Compound	Symmetry	System	Theory	Remark	Result
Mg2HgSe3	Cc	-	MACE-MPA-0 (machine-learned potential)	without LO-TO splitting	ω_max(Γ) 266 1/cm
tetragonal O4TmV(100) slab	I4_1/amd	slab thickness = 3.5 Å	PBEsol	-	net magnetization 0.33 μ_B/atom
rhombohedral ordered ZnS0.4Se0.2Te0.4	R3m	neutral V_{S} center (site 2 of 2), 40-atom simulation cell, with respect to the elemental phases	MS-PBEl	doubtful: it includes the strain energy of another functional's geometry	E_form 3.53 eV
AuGa	Pnma	-	HSE03	-	density of states within about 0.4 eV of the Fermi energy 0.246 states/eV per atom
orthorhombic BiSc4Se3	Pmmm	neutral Se_{i} center, cell size N_atoms = 32	HSE03	-	density of states within about 0.4 eV of the Fermi energy 0.430 states/eV per atom
tetragonal AgEuFSe(100) slab	P4/nmm	slab thickness = 10.2 Å	HISS	-	ionization potential 4.12 eV
BeTe3Zn2	-	(100) film, thickness ≈ 8 Å, indexed as {110} in the underlying cubic cell, Se substituted for the outermost Te	PBEsol	-	theoretical band-gap energy 1.68 eV
monoclinic Cu3Pt	C2/m	neutral V_{Cu} center (site 2 of 3), cell size N_atoms = 32	HSE06	-	density of states within about 0.4 eV of the Fermi energy 0.201 states/eV per atom
Pt5Cu6	P1	neutral Pt vacancy (site 2 of 5), 33-atom cell	HSE06	-	density of states within about 0.4 eV of the Fermi energy 0.397 states/eV per atom
monoclinic Si2Zr	C2/c	Na_{Zr} center, on 1 of 10 sublattice sites	SCAN+rVV10	-	density of states within about 0.4 eV of the Fermi energy 0.206 states/eV per atom
FePd4Co3Pt	Cm	-	PBEsol	-	density of states within about 0.4 eV of the Fermi energy 1.031 states/eV per atom; spin polarization near EF -64.18 %; highest spin magnetic moment among all atomic sites 3.075 μB; formation energy referenced to the C2/m phases of FePd4Pt4 and FePd4Co4 -4.375 meV atom⁻¹
trigonal Cl2Fr3H	P-3m1	Rb_{Fr} center (next to 3 Cl and 3 H), on 1 of 12 sublattice sites	r2SCAN+D3(BJ)	-	substitutional energy -0.03 eV